Computed values

Compound; Symmetry; Case; Theory; Result
ordered In1.5Al0.5O3; No. 146; neutral aluminum on the indium site (Al_In) (site 2 of 3), 40-site supercell, all Δμ = 0 relative to the elemental phases; DFT-PBE; formation enthalpy -2.91 eV
Al13Os4; No. 12; substitutional tin on the aluminum site (Sn_Al) (site 1 of 7), 7.69% Sn substitution; DFT-r2SCAN; electronic density of states near the Fermi level (within about 0.4 eV) 0.165 states/eV per atom
Y2TaNbO8; P2; -; SCAN; electron band mass 3.53 m0
HfO2; P42/nmc; (100) surface, 5.3 Å film; DFT-PBEsol; ionization potential (IP) 4.65 eV